{"compound": "TiTaN2 (titanium tantalum nitride)", "space_group": "P-3m1, no. 164", "system": "(10-10) slab, film thickness 7.6 Å", "method": "PBE", "work function [eV]": 4.06}
{"compound": "WVS2Se2", "system": "Fe_W center in a sheet, 16.7% Fe substitution", "method": "vdW-DF2", "remark": "doubtful", "work function [eV]": 5.83}
{"compound": "Y-Ti-Ga compound YTi2Ga4", "space_group": "I4/mmm, no. 139", "system": "(101) slab, film thickness 8.3 Å", "method": "r2SCAN", "work function [eV]": 4.46}
{"compound": "B2 MgSc", "space_group": "Pm-3m", "system": "(110) surface, 5.0 Å film", "method": "RPBE", "work function [eV]": 3.38}